Computed values

HSE06-D3(BJ)//r2SCAN+rVV10 run on HfO2 (amorphous, OH coverage 6.7 nm⁻²), reaction O-H* + AlMe2Cl → O-AlMeCl* + CH4 (first ligand exchange), 1.19 nm² cell (remark: not checked against measurements; one patch of a glass that a learned potential made) finished: reaction energy from separated reactants to separated products at the most favorable site found = -3.42 eV
optB88-vdW//rev-vdW-DF2 run on *AlH3 → *AlH2 + *H on the Al/Ru-terminated RuAl(110) facet (remark: this method puts whole depositions too far uphill) finished: ΔE_rxn (species adsorbed separately) = 0.05 eV
r2SCAN+rVV10//rev-vdW-DF2 run on N2O* → NO* + N* on Mo(110) precovered with 10.7 O/nm², 1.12 nm² cell (remark: not checked against measurements; the layer rearranges into a higher form than its reference, and a lower one may exist; an adsorbed state may be short-lived; it may split as it lands; the layer has a lower arrangement that the search missed) finished: ΔE_rxn (species adsorbed separately) = -2.48 eV
RPBE//rev-vdW-DF2 run on reaction ZrCp2Cl2* + H* → ZrCpCl2* + CpH* on Si-terminated ZrSi2(021) (axes c < a < b) (remark: this method puts whole depositions too far uphill) finished: ΔE_rxn (species adsorbed separately) = -0.62 eV
rev-vdW-DF2//r2SCAN+rVV10 run on otherwise clean InAs(111)B-2×2, reaction C2H5* → H* + C2H4(g) (β-hydride elimination; the group's β H atom goes to a surface As atom that is bonded to its site) at two atoms of one trimer (As-C2H5 and bare As), 1.92 nm² cell (remark: not checked against measurements; other bonds change too; the surface rearranged as it relaxed) finished: reaction energy to the separated products = 1.12 eV, reaction energy with products still adsorbed = 0.93 eV, E_des of the gaseous product = 0.19 eV
RPBE//r2SCAN+rVV10 run on otherwise clean Ge(001)-2×1, reaction SiH2CH3* → SiH(CH3)* + H* (decomposition of an adsorbed fragment; the group's H moves to a surface Ge atom that is bonded to its site, and its Si atom bonds to a surface Ge atom that is bonded to its site) at neighbouring atoms of two dimers in one row (Ge-SiH2CH3 and Ge-H), 2.56 nm² cell (remark: not checked against measurements; the reference surface relaxed to a lower form) finished: E_rxn to the product, at the best site located = 0.36 eV
RPBE//r2SCAN+rVV10 run on Si(110), with one H on each top Si atom, etch step (*Si)SiH3 → *SiH + SiH2(g) (SiH2 leaving; once the site has reacted with 2 H2), 1.25 nm² cell (remark: r2SCAN+rVV10 missed its lab check on desorption; may include the relief of strain in an etched pit) finished: reaction energy to separated products = 1.14 eV
optB88-vdW//rev-vdW-DF2 run on CH3C(CH)CH3* dissociating to CH3CCH3* + CH* on Mo/Si-terminated tetragonal MoSi2 (110) (remark: not checked against measurements) finished: ΔE_rxn (species adsorbed separately) = -0.45 eV
r2SCAN+rVV10//rev-vdW-DF2 run on surface reaction Hf(CH3O)* + H* → Hf* + CH3OH* at the Si-terminated HfSi(210) facet (axis convention b < c < a) (remark: this method puts whole depositions too far uphill) finished: ΔE_rxn (species adsorbed separately) = 1.70 eV
r2SCAN+rVV10//rev-vdW-DF2 run on CH4* dissociation to CH3* + H* at the (100) surface of rhodium (remark: not checked against measurements) finished: ΔE_rxn (species adsorbed separately) = -0.27 eV
RPBE//r2SCAN+rVV10 run on bare Co(0001), reaction GeH4 → GeH3* + H* (dissociative adsorption), 0.84 nm² cell (remark: not checked against measurements) finished: reaction energy from separated reactants to product = -1.03 eV
r2SCAN+rVV10//rev-vdW-DF2 run on the reaction CH3NCH* → CH3N* + CH* on Al-terminated Ni2Al3(10-11) (remark: not checked against measurements) finished: ΔE_rxn (species adsorbed separately) = -1.31 eV
r2SCAN+rVV10//rev-vdW-DF2 run on the reaction TiF4* + H* → TiF3* + HF* on Si/Ti-terminated C54-TiSi2(131) (axes a < b < c) (remark: this method puts whole depositions too far uphill) finished: ΔE_rxn (species adsorbed separately) = 0.56 eV
HSE06-D3(BJ)//r2SCAN+rVV10 run on SiO2(101) (α-cristobalite, 4.9 single silanols/nm²), reaction O-SiH2(NHtBu)* + NH2 → O-SiH(NHtBu)* + NH3 (hydrogen abstraction by a radical; following O-H* + SiH2(NHtBu)2 → O-SiH2(NHtBu)* + tBuNH2; the grafted Si is bonded to one O of the surface), 1.63 nm² cell (remark: not checked against measurements) finished: overall reaction energy ΔE (isolated reactants → isolated products) = -0.87 eV, ΔE (separated reactants → adsorbed products, before desorption) = -1.48 eV, desorption energy E_des of the gaseous product = 0.62 eV
rev-vdW-DF2 run on CH3CCH* → CH2CCH* + H* on Al/Cu-terminated η2-CuAl(001) (axes b < c < a) (remark: not checked against measurements) finished: ΔE_rxn (species adsorbed separately) = 0.27 eV
rev-vdW-DF2 on r2SCAN+rVV10 geometries run on amorphous SiC:H dielectric whose H atomic fraction is 42% (represented by Si40C44H60), reaction Si-C + HBr → Si-Br + H-C of one molecule with one Si-C bond, at one 1.88 Å bond picked as typical, with the attacked Si bonded to 4 C, and the leaving C to 2 H and 2 Si at angles of 107°, 108° and 111° to the bond (remark: the same calculation in r2SCAN+rVV10 missed its lab check on reaction energies; the glass is a bond-switching model) finished: E(product) − E(empty glass) − E(free molecule) = 1.35 eV